First-principles data

We ran WC on the (11-20) surface of Al2CTe (R3m) (5.4 Å film) (remark: doubtful: it includes the strain energy of another functional's geometry) and found that its surface energy is 0.85 J/m^2.
When Sn substituting for Sb in Ga3PAsSb (P3m1) (1 in 4) is calculated with DFT (LDA) (remark: doubtful: it includes the strain energy of another functional's geometry), the substitution energy is 0.46 eV.
When the (11-20) surface of InAl2BSb4 (R3m) (8.4 Å film) is calculated with SevenNet-0 (machine-learned potential), the surface energy is 0.21 J/m^2.
We ran HSE06@PBE on a free-standing 2D crystal of S2Se4Sn3 (Cm) (2 layers thick) (remark: doubtful) and found that its E_vac − E_VBM is 6.59 eV.
We ran PBE+D4 on a neutral S vacancy (5-fold site) in covellite copper(II) sulphide (P63/mmc) (cell size N_atoms = 36) and found that its DOS near E_F (about ±0.4 eV) is 0.372 states/eV per atom.
We ran DFT (PBE) on a (001)-cut slab of tungsten silicide (t ≈ 8 Å, outermost Si atoms replaced with Ge) and found that its DOS near E_F (about ±0.2 eV) is 0.600 states/eV per atom.
We ran PET-MAD-S 1.6 (machine-learned potential) on Br2Cl4Li3Na3 (C2/m) and found that its volume per atom is 20.8 Å³ per atom.
We ran HSE06@PBE on Cd3Se2Te (Cmc21) and found that its calculated direct band gap is 0.940 eV.
When the (010) surface of mohite (dicopper tin trisulfide) (d_slab = 5.7 Å) is calculated with hybrid DFT (HSE06), the calculated direct band gap is 1.287 eV.
We ran DFT (PBEsol) on ordered RuP0.5As0.5(010) surface (Pmc21) (d_slab = 19.4 Å) and found that its DOS near E_F (about ±0.2 eV) is 0.543 states/eV per atom.
Experiment gives Ba0.5Sr0.5TiO3 (alloy, Pm-3m) an optical gap of 3.05 eV (film, spin-coated at 5500 rpm on Si, annealed at 850 C, Tauc plot from reflectance). When ordered Ba0.5Sr0.5TiO3 (Pm) is calculated with hybrid DFT (HSE06), the calculated widest DOS gap near the Fermi level E_F is 3.466 eV and the calculated electronic gap between occupied and empty levels is 3.466 eV.
We ran DFT (PBEsol) on PbSSeSn (I-4m2) and found that its E_form is -0.49 eV atom⁻¹.